Simulation summary

Crystal, Space group, Theory, Bulk modulus [GPa]
SrNb2O6, C2/m, PBEsol, 96